{"formula": "an S vacancy near the interface of amorphous Al2O3 on monolayer MoS2", "case": "1.5 Å into the monolayer MoS2 from interface 1", "xc": "HISS", "remark": "one site in one model; the same calculation in HSE06 missed its lab check", "E(+1/0) − E_v, 1L-MoS2 [eV]": 0.07}
{"formula": "S replacing O near the interface of amorphous HfO2 on a single MoS2 layer", "case": "site in the amorphous HfO2 film, 5.5 Å off interface 2, CN = 3 (Hf)", "xc": "TASK", "remark": "one site in one model; a metastable level in HSE06; not converged with the cell's size; its depth differs with its charge; the same calculation in HSE06 missed its lab check", "E(+4/+3) − E_v, 1L-MoS2 [eV]": 1.59, "E(+3/+2) − E_v, 1L-MoS2 [eV]": 0.46}
{"formula": "S-vacancy–H complex near the interface of h-BN on a single MoS2 layer", "case": "1.5 Å inside the MoS2 monolayer, measured from interface 1", "xc": "r²SCAN+rVV10", "remark": "one site in one model; one charge is only metastable; includes a wider rearrangement of the stack; the same calculation in HSE06 missed its lab check", "E(-1/-2) − E_v, 1L-MoS2 [eV]": 2.31}